Relaxed structures from a DFT study of Ru (Fm-3m); in biaxial tension in (100)

They can include metastable forms, forms that only their symmetry keeps from distorting, and reference structures, such as a clean host or a free molecule. Many lattices were held, and may come from another functional.

The crystal (Ru), relaxed in r2SCAN with its biaxial tensile strain held at 0.8% and its other strains free:
{"group": "I4/mmm", "cell": {"a": 2.698, "c": 3.755}, "sites": [["Ru", "2a", 0, 0, 0]]}

The crystal (Ru), relaxed in r2SCAN with its biaxial tensile strain held at 2% and its other strains free:
{"group": "I4/mmm", "cell": {"a": 2.73, "c": 3.713}, "sites": [["Ru", "2a", 0, 0, 0]]}

The crystal (Ru), relaxed in r2SCAN with its biaxial tensile strain held at 4% and its other strains free:
{"group": "I4/mmm", "cell": {"a": 2.783, "c": 3.651}, "sites": [["Ru", "2a", 0, 0, 0]]}

The crystal (Ru), relaxed in r2SCAN with its biaxial tensile strain held at 6% and its other strains free:
{"group": "I4/mmm", "cell": {"a": 2.837, "c": 3.594}, "sites": [["Ru", "2a", 0, 0, 0]]}

The crystal (Ru), relaxed in r2SCAN with its biaxial tensile strain held at 8% and its other strains free:
{"group": "I4/mmm", "cell": {"a": 2.89, "c": 3.533}, "sites": [["Ru", "2a", 0, 0, 0]]}

The crystal (Ru), relaxed in r2SCAN with its biaxial tensile strain held at 10% and its other strains free:
{"group": "I4/mmm", "cell": {"a": 2.944, "c": 3.462}, "sites": [["Ru", "2a", 0, 0, 0]]}

The crystal (Ru), relaxed in r2SCAN with its biaxial tensile strain held at 12% and its other strains free:
{"group": "I4/mmm", "cell": {"a": 2.997, "c": 3.373}, "sites": [["Ru", "2a", 0, 0, 0]]}

The crystal (Ru), relaxed in r2SCAN with its biaxial tensile strain held at 14% and its other strains free:
{"group": "I4/mmm", "cell": {"a": 3.051, "c": 2.93}, "sites": [["Ru", "2a", 0, 0, 0]]}

The crystal (Ru), relaxed in r2SCAN with its biaxial tensile strain held at 13% and its other strains free:
{"group": "I4/mmm", "cell": {"a": 3.024, "c": 3.297}, "sites": [["Ru", "2a", 0, 0, 0]]}

The crystal (Ru), relaxed in r2SCAN with its biaxial tensile strain held at 12.5% and its other strains free:
{"group": "I4/mmm", "cell": {"a": 3.011, "c": 3.343}, "sites": [["Ru", "2a", 0, 0, 0]]}

The crystal (Ru), relaxed in r2SCAN with its biaxial tensile strain held at 11.28% and its other strains free:
{"group": "I4/mmm", "cell": {"a": 2.978, "c": 3.408}, "sites": [["Ru", "2a", 0, 0, 0]]}

The crystal (Ru), relaxed in PBEsol with its biaxial tensile strain held at 0.8% and its other strains free:
{"group": "I4/mmm", "cell": {"a": 2.686, "c": 3.739}, "sites": [["Ru", "2a", 0, 0, 0]]}

The crystal (Ru), relaxed in PBEsol with its biaxial tensile strain held at 2% and its other strains free:
{"group": "I4/mmm", "cell": {"a": 2.718, "c": 3.698}, "sites": [["Ru", "2a", 0, 0, 0]]}

The crystal (Ru), relaxed in PBEsol with its biaxial tensile strain held at 4% and its other strains free:
{"group": "I4/mmm", "cell": {"a": 2.772, "c": 3.637}, "sites": [["Ru", "2a", 0, 0, 0]]}

The crystal (Ru), relaxed in PBEsol with its biaxial tensile strain held at 6% and its other strains free:
{"group": "I4/mmm", "cell": {"a": 2.825, "c": 3.579}, "sites": [["Ru", "2a", 0, 0, 0]]}

The crystal (Ru), relaxed in PBEsol with its biaxial tensile strain held at 8% and its other strains free:
{"group": "I4/mmm", "cell": {"a": 2.878, "c": 3.519}, "sites": [["Ru", "2a", 0, 0, 0]]}

The crystal (Ru), relaxed in PBEsol with its biaxial tensile strain held at 10% and its other strains free:
{"group": "I4/mmm", "cell": {"a": 2.932, "c": 3.45}, "sites": [["Ru", "2a", 0, 0, 0]]}

The crystal (Ru), relaxed in PBEsol with its biaxial tensile strain held at 14% and its other strains free:
{"group": "I4/mmm", "cell": {"a": 3.038, "c": 2.917}, "sites": [["Ru", "2a", 0, 0, 0]]}

The crystal (Ru), relaxed in PBEsol with its biaxial tensile strain held at 13% and its other strains free:
{"group": "I4/mmm", "cell": {"a": 3.012, "c": 3.288}, "sites": [["Ru", "2a", 0, 0, 0]]}

The crystal (Ru), relaxed in PBEsol with its biaxial tensile strain held at 12.5% and its other strains free:
{"group": "I4/mmm", "cell": {"a": 2.998, "c": 3.332}, "sites": [["Ru", "2a", 0, 0, 0]]}

The crystal (Ru), relaxed in PBEsol with its biaxial tensile strain held at 12% and its other strains free:
{"group": "I4/mmm", "cell": {"a": 2.985, "c": 3.36}, "sites": [["Ru", "2a", 0, 0, 0]]}

The crystal (Ru), relaxed in PBEsol with its biaxial tensile strain held at 11.3% and its other strains free:
{"group": "I4/mmm", "cell": {"a": 2.966, "c": 3.394}, "sites": [["Ru", "2a", 0, 0, 0]]}

The crystal (Ru), relaxed in RPBE with its biaxial tensile strain held at 0.8% and its other strains free:
{"group": "I4/mmm", "cell": {"a": 2.729, "c": 3.8}, "sites": [["Ru", "2a", 0, 0, 0]]}

The crystal (Ru), relaxed in RPBE with its biaxial tensile strain held at 2% and its other strains free:
{"group": "I4/mmm", "cell": {"a": 2.762, "c": 3.758}, "sites": [["Ru", "2a", 0, 0, 0]]}

The crystal (Ru), relaxed in RPBE with its biaxial tensile strain held at 4% and its other strains free:
{"group": "I4/mmm", "cell": {"a": 2.816, "c": 3.698}, "sites": [["Ru", "2a", 0, 0, 0]]}

The crystal (Ru), relaxed in RPBE with its biaxial tensile strain held at 6% and its other strains free:
{"group": "I4/mmm", "cell": {"a": 2.87, "c": 3.641}, "sites": [["Ru", "2a", 0, 0, 0]]}

The crystal (Ru), relaxed in RPBE with its biaxial tensile strain held at 8% and its other strains free:
{"group": "I4/mmm", "cell": {"a": 2.924, "c": 3.582}, "sites": [["Ru", "2a", 0, 0, 0]]}

The crystal (Ru), relaxed in RPBE with its biaxial tensile strain held at 10% and its other strains free:
{"group": "I4/mmm", "cell": {"a": 2.978, "c": 3.514}, "sites": [["Ru", "2a", 0, 0, 0]]}

The crystal (Ru), relaxed in RPBE with its biaxial tensile strain held at 14% and its other strains free:
{"group": "I4/mmm", "cell": {"a": 3.087, "c": 2.966}, "sites": [["Ru", "2a", 0, 0, 0]]}

The crystal (Ru), relaxed in RPBE with its biaxial tensile strain held at 13% and its other strains free:
{"group": "I4/mmm", "cell": {"a": 3.059, "c": 3.362}, "sites": [["Ru", "2a", 0, 0, 0]]}

The crystal (Ru), relaxed in RPBE with its biaxial tensile strain held at 12.5% and its other strains free:
{"group": "I4/mmm", "cell": {"a": 3.046, "c": 3.4}, "sites": [["Ru", "2a", 0, 0, 0]]}

The crystal (Ru), relaxed in RPBE with its biaxial tensile strain held at 11.43% and its other strains free:
{"group": "I4/mmm", "cell": {"a": 3.017, "c": 3.454}, "sites": [["Ru", "2a", 0, 0, 0]]}

The crystal (Ru), relaxed in RPBE with its biaxial tensile strain held at 12% and its other strains free:
{"group": "I4/mmm", "cell": {"a": 3.032, "c": 3.427}, "sites": [["Ru", "2a", 0, 0, 0]]}
